1. La2Rh2In(100) surface (P4/mbm), thickness t = 11.4 Å: optB88-vdW workfunction 2.78 eV
2. HfNbSn(100) surface (I4/mmm), thickness t = 4.0 Å: r2SCAN workfunction 4.11 eV
3. NbSn2(100) surface (I4/mmm), thickness t = 5.4 Å: HSE06 workfunction 4.44 eV
4. Sc2WBiO8(010) surface (Cmmm), thickness t = 6.9 Å: r²SCAN+rVV10 workfunction 6.12 eV